Task: estimate the DFT (r2SCAN) result for a Zn atom (bonded to 4 O; 2.26 Å from the defect) at interstitial H (charge -1; as a hydroxyl; nearest metals Zn at 2.2 Å, Zn at 2.3 Å, Ga at 2.4 Å, In at 2.7 Å and In at 3.0 Å) in InGaZnO₄ in the amorphous state (remark: not checked against measurements; a learned potential made the glass; it may ionize in a larger cell; metals trap two of the electrons, and in HSE06 such forms are almost never as stable as charge +1; includes a lasting rearrangement of the glass; without the cell's charged background, about 0.2 eV higher per unit of positive charge; with the core hole its sign may differ).
Answer: initial-state Zn 1s binding-energy shift (relative to its element's mean in the defect-free film) -0.28 eV and initial-state Zn 1s binding-energy shift (relative to the same atom without the defect) -0.30 eV